compound	symmetry	system	method	share of C s at the bottom of a free layer's empty states [%]	share of C p at the bottom of a free layer's empty states [%]	share of H s at the bottom of a free layer's empty states [%]	share of N s at the bottom of a free layer's empty states [%]	share of N p at the bottom of a free layer's empty states [%]	share of Si s at the bottom of a free layer's empty states [%]
AlSi6C6NH	P-3m1	orbitals: Al C H N Si	r2SCAN+rVV10	5	5	23	2	1	0.00